Simulation summary

Compound  Symmetry  Case  Method  Remark  Result
amorphous InGaO_x (In/Ga = 1/5)  -  Ga atom (with a share of the trapped electrons; neighbours O at 1.91, 1.94, 2.05 and 2.14 Å; nearest metal In at 2.64 Å; 1.76 Å from the defect) at an O vacancy (charge 0; the missing O was bonded to 1 In and 2 Ga; nearest metals In at 1.5 Å, Ga at 1.8 Å, Ga at 2.5 Å, Ga at 3.4 Å and Ga at 3.7 Å)  LAK on r²SCAN geometries  such values missed their lab check; a learned potential made the glass  quadrupole coupling C_Q of ⁷¹Ga 23.6 MHz; field-gradient asymmetry η 0.50
free pair of neutral tin and xenon atoms  -  lowest electronic state found, positive when Xe carries the partial positive charge  scalar-relativistic r²SCAN  -  dipole moment (0.8 Å apart) -0.87 D; dipole moment (0.9 Å apart) 0.42 D; dipole moment (1 Å apart) 1.90 D; dipole moment (1.1 Å apart) 2.83 D; dipole moment (1.2 Å apart) 3.41 D; dipole moment (1.3 Å apart) 3.81 D
a-MgAl2O4  -  reaction Al-O + H2O → Al-OH + H-O of one molecule with one Al-O bond, before reaction, with the molecule by one 1.83 Å bond chosen for a low TS, which joins the attacked Al (4 O neighbours) and the leaving O (3 Al neighbours, at 112° and 131° to the bond)  r²SCAN+rVV10  a learned potential made the glass; other bonds change too  distance from the attacked Al to the leaving O 3.07 Å; distance from the attacked Al to the molecule's O 2.19 Å; distance from the molecule's O to the transferred H 0.99 Å; distance from the leaving O to the transferred H 2.44 Å
V_O filled by one H in amorphous InGaZnO4 (cooling rate = 3 K/ps)  -  mean over 3 sites with 1 In + 1 Ga + 2 Zn around the site, Fermi level at the conduction band minimum, against ½O2 and ½H2  hybrid DFT (HSE06)  a learned potential made the glass; not checked against measurements  formation energy (charge +1) 3.24 eV
w-Zn0.67Mg0.33O with 2.08% Hf and 2.08% compensating vacancies on the cation sublattice  -  fully relaxed Zn30Mg16HfO48 supercell, one special quasi-random structure  DFT (r2SCAN)  the same calculation in r2SCAN+rVV10 missed its lab check  optical permittivity perpendicular to c 3.60; optical permittivity along c 3.68
cyclo[C(C)CCHCHCH](a) → CCHCHCHCC(a) step on an Al3Sc(111) slab with mixed Al–Sc termination  -  -  r²SCAN+rVV10//rev-vdW-DF2  not checked against measurements  reaction energy (each species adsorbed separately) 0.64 eV
amorphous SiO2 with 4.1 OH per nm²  -  reaction O-H* + HfCp(NMe2)3 → O-Hf(C5H5)(NMe2)2* + HNMe2 (HfCp(NMe2)3 = (cyclopentadienyl)tris(dimethylamido)hafnium) at a full inhibitor layer of butyltrihydroxysilane (bound by Si(nBu)(OH)3 + H* → SiC4H11O2* + H2O; 2.8 per nm²), less one molecule per cell,, 1.45 nm² cell, gas at 10 Pa  transition-state theory on rev-vdW-DF2//r²SCAN+rVV10  not checked against measurements; one patch of a glass that a learned potential made; the slab has a lower form; with estimated vibrations  log10 of the rate constant of the reaction from the adsorbed state in s⁻¹ (250 °C) 11.7
NH3-assisted Si(NH2)2(OH)-NHSiH3 + H2O reaction (aqueous Si–N cleavage, silicon nitride cluster model)  -  3 added explicit waters, c(etchant) = 1 mol/L, along the associative path  r²SCAN-D4/SMD//B3LYP-D4  this method missed its lab check; ωB97M-V's Si-N barriers are far below those from measured etch rates  Gibbs energy barrier at 25 °C (largest rise from the reactants or any minimum reached first) 44.8 kJ/mol; log10 of the Eyring rate per bond in s⁻¹ (25 °C, 1 mol/L of etchant) 4.9
gaseous SiClI2  -  name: chlorodiiodosilyl radical  PBE0-D3(BJ)//ωB97X-D3(BJ)  -  adiabatic ionization energy 7.47 eV
clean (110) facet of Mo  -  FC6H4NH2 adsorbed, supercell area of 1.12 nm²  rev-vdW-DF2//r²SCAN+rVV10  this method missed its lab check on desorption  molecular adsorption energy (negative if bound) -2.98 eV
MoSi2-type Ti2Zn  I4/mmm  -  r²SCAN + Boltzmann transport with electron-phonon scattering  this method missed its lab check  phonon-limited resistivity at 295 K (along a) 44.6 μΩ cm; phonon-limited resistivity at 295 K (along c) 61.4 μΩ cm; phonon-limited resistivity at 295 K (from the conductivity's mean over directions) 49.1 μΩ cm; electron mean free path at 295 K, as ρλ over the phonon-limited resistivity 2.25 nm
ZnO  -  interstitial magnesium, at the lowest point of the migration energy curve  DFT (r2SCAN)  a rival form or path lies close; not checked against measurements  relaxation volume (charge +2, Fermi level at the valence band top) 12.0 Å³; relaxation volume (charge +2, Fermi level at the conduction band bottom) 15.3 Å³
zinc-blende BP  -  interstitial iron, chemical potentials referenced to the elemental phases  r²SCAN with HSE06 band edges  a lower state may be missing; not checked against measurements  formation energy with Fermi level in mid gap 3.33 eV; most stable charge with Fermi level in mid gap 0.00 e
CO adsorbed on (112)-oriented, Si-terminated tetragonal MoSi2 after prior adsorption of 2.4 Cl atoms/nm²  -  A = 1.65 nm²  rev-vdW-DF2  -  shortest bond from adsorbate C to surface Mo 2.01 Å; C-O bond length within the adsorbate 1.16 Å
elementary step MoO(NH)Cl* → MoONCl* + H* on β-Mo2N(001) (Mo/N termination)  -  -  rev-vdW-DF2  this method missed its lab check  activation barrier from the adsorbed reactant 0.97 eV
aqueous cleavage of the Si-O bond of Si(OH)2-O in the ring Si(OH)2O(Si(OH)2O) (a cluster model of strained SiO2) by OH⁻  -  3 added explicit waters, c(etchant) = 1 mol/L, along the associative path  ωB97M-V/SMD//B3LYP-D4  this method missed its lab check; the change with temperature is unreliable  Gibbs energy barrier at 80 °C (largest rise from the reactants or any minimum reached first) 45.2 kJ/mol; log10 of the Eyring rate per bond in s⁻¹ (80 °C, 1 mol/L of etchant) 6.2
BN  F-43m, no. 216  interstitial oxygen, q = +1, S = 1/2, n_def = 1 × 10²⁰ cm⁻³, no scattering by free electrons or holes  PBEsol (partly with r²SCAN force constants) + T-matrix and Boltzmann transport  the same calculation in r2SCAN missed its lab check on dopants that give free carriers; the defect's scattering is probably a little low; leaves out scattering by the defect's spin or reorientation; from a small supercell, whose images affect the defect strongly  lattice thermal conductivity at 300 K (with only the defect's force-constant change, as if it had no mass) 512 W/(m K)
reaction SiHN(C(CH3)(NCH3))(CH3)* → Me-amd* + SiH* on Sc/Si-terminated ScSi(010) (axes c < a < b)  -  Me-amd: N,N'-dimethylacetamidinate  harmonic transition-state theory on rev-vdW-DF2  this method missed its lab check on barriers; the program warned about an electronic state  log10 of the forward rate constant in s⁻¹ (200 °C) 12.6; log10 of the forward rate constant in s⁻¹ (300 °C) 12.6; log10 of the forward rate constant in s⁻¹ (400 °C) 12.7; log10 of the backward rate constant in s⁻¹ (300 °C, per site at unit coverages) 1.9
adsorbed CH3C(CH3)NH on N/Ti-terminated TiN(100)  -  -  optB88-vdW//rev-vdW-DF2  the same calculation in rev-vdW-DF2 missed its lab check on binding energies  harmonic free energy of adsorption at 10 Pa (200 °C) 0.15 eV; harmonic free energy of adsorption at 10 Pa (300 °C) 0.40 eV; harmonic free energy of adsorption at 10 Pa (400 °C) 0.65 eV
reaction Ir(MeCp)(cod)(g) + 14 HCOOH(g) → Ir(s) + 28 CO(g) + 47/2 H2(g)  -  cod: 1,5-cyclooctadiene  ωB97M(2) with measured sublimation enthalpies  the same calculation in ωB97M-V missed its lab check  reaction enthalpy at 298 K 22.25 eV
Y-doped, O-deficient tetragonal Hf0.5Zr0.5O2 (P42/nmc) with Y on 12.5% of cation sites and compensating vacancies on 3.12% of O sites  -  fully relaxed Hf14Zr14Y4O62 supercell, one special quasi-random structure  hybrid DFT (HSE06)  not checked against measurements; the tetragonal cell is distorted, and is tetragonal only on average  mean optical permittivity 4.46
EtSH adsorbed on chlorinated monoclinic HfO2(-111), with 2.3 terminal Cl and 6.9 bridging Cl per nm²  -  undissociated, 0.76 molecules/nm²  r²SCAN+rVV10  not checked against measurements  adsorption energy (negative if bound) -0.42 eV
breaking of the B-N bond in a cluster model of SiBN, B(OH)2-NHSiH3, on reaction with H3PO4 in the aqueous phase  -  3 added explicit waters, c(etchant) = 1 mol/L, along the associative path  ωB97M-V/SMD//B3LYP-D4  this method missed its lab check  Gibbs energy of the reactant complex relative to the separated reactants (25 °C) 24.4 kJ/mol; Gibbs energy of the first transition state relative to the separated reactants (B-O forms, 25 °C) 51.9 kJ/mol; Gibbs energy of the intermediate relative to the separated reactants (adduct, 25 °C) 7.0 kJ/mol; Gibbs energy of the second transition state relative to the separated reactants (B-N breaks, 25 °C) 27.7 kJ/mol; Gibbs energy of the product complex relative to the separated reactants (25 °C) -2.5 kJ/mol
clean (111) facet of Cu  -  reaction Ru(EtCp)2 → Ru(EtCp)* + EtCp* (Ru(EtCp)2 = bis(ethylcyclopentadienyl)ruthenium) at a full inhibitor layer of aniline (bound by aniline → C6H6N* + ½ H2; 5.4 per nm²), less one molecule per cell,, 1.48 nm² periodic slab, gas held at 10 Pa  transition-state theory on optB88-vdW//r²SCAN+rVV10  not checked against measurements; a surface atom is drawn up, over an unknown barrier; from a constrained structure, not a true saddle; the final products' energy is unknown; the top may be a constrained point on the way into the layer; with estimated vibrations  log10 of the net rate per site in s⁻¹, ignoring competing reactions (150 °C) -53.6; log10 of the net rate per site in s⁻¹, ignoring competing reactions (250 °C) -43.4; log10 of the net rate per site in s⁻¹, ignoring competing reactions (350 °C) -36.5
ZrSi2  Cmcm, no. 63  phosphorus replacing silicon, Wyckoff 4c site of Si, shortest interatomic distance 2.60 Å (to Si)  DFT (r2SCAN)  not checked against measurements  formation energy relative to that of P's most stable site (extreme Zr-rich limit, where a native defect costs no energy) 0.03 eV; formation energy relative to that of P's most stable site (extreme Si-rich limit, where a native defect costs no energy) 0.03 eV; formation energy relative to that of P's most stable site (chemical potentials midway between their two extremes) 0.03 eV
wurtzite CoO(0001) with 5.7 bridging OH per nm² (a model of native cobalt oxide)  -  reaction MoCl5 → MoCl4* + Cl* at a full inhibitor layer of acetic acid (bound by AcOH + OH* → C2H3O2* + H2O; 5.7 per nm²), less one molecule per cell,, 1.40 nm² periodic slab, gas held at 10 Pa  transition-state theory on optB88-vdW//r²SCAN+rVV10  not checked against measurements; from a constrained structure, not a true saddle; its electronic state is in doubt; the rate leaves out the wait in a deeper state, so may be far too fast; the top may be a constrained point on the way into the layer; this method nearly closes the oxide's gap; with estimated vibrations  Arrhenius activation energy of the reaction from the adsorbed state (400 °C) 0.48 eV; log10 of the rate constant of the reaction from the adsorbed state in s⁻¹ (400 °C) 9.6; log10 of the reaction probability per collision (400 °C) 0.0
charge-compensated Gd/Sc co-doped polar orthorhombic Hf0.5Zr0.5O2 (Pca2_1) with Gd on 3.12% and Sc on 3.12% of cation sites and vacancies on 1.56% of O sites  -  fully relaxed Hf15Zr15GdScO63 supercell, one special quasi-random structure  DFT (PBEsol)  not checked against measurements  lattice constant a 5.243 Å; lattice constant b 5.041 Å; lattice constant c 5.076 Å
the gas-phase dissociative ionization e⁻ + InMe2(iBu) → InMe2 + iBu⁺ (rearranged) + 2 e⁻  -  -  PBE0-D3(BJ)//ωB97X-D3(BJ)  not checked against measurements  thermochemical threshold energy at 0 K 8.89 eV
gaseous [Y(SiH3)3]2  -  -  PBE0-D3(BJ)  -  dipole moment 0.11 D; HOMO energy -6.47 eV; computed HOMO-LUMO gap 3.27 eV; zero-point energy 375.0 kJ/mol; standard entropy at 298 K 679 J/(mol K); harmonic wavenumber of the strongest infrared band 831 cm-1
gaseous InMe2(dmae)  -  name: (2-dimethylaminoethoxo)dimethylindium  ωB97X-D3(BJ)  -  zero-point energy 5.905 eV
the gas-phase reaction TaCl3(OiPr)2 → TaCl3(OiPr) + OiPr  -  -  a collision-limit estimate on PBE0-D3(BJ)  not checked against measurements  log10 of an upper bound on the high-pressure rate constant in s⁻¹ (200 °C) -23.5; log10 of an upper bound on the high-pressure rate constant in s⁻¹ (300 °C) -15.8; log10 of an upper bound on the high-pressure rate constant in s⁻¹ (400 °C) -10.4
gaseous Rh(NMe2)2  -  name: bis(dimethylamido)rhodium  B2GP-PLYP-D3(BJ)//ωB97X-D3(BJ)  not checked against measurements; a ground state's spin is unsure; spin-contaminated  anion vertical detachment energy 1.04 eV